Simulation summary

clean Cu(111), surface Cu atom (bonded to 9 Cu, and to Ta of the adsorbate; 0.1 Å above the adsorbate-free surface's top heavy atom) beside the adsorbed product of the step Ta(NMe2)5 → Ta(NMe2)4* + NMe2*, θ = 1.14 nm⁻²
functional: r2SCAN+rVV10
remark: the product may have lower forms
min. Cu-Cu bond distance: 2.49 Å
longest Cu–Cu bond: 2.60 Å
interatomic distance of the Cu-Ta bond (substrate to adsorbate): 3.39 Å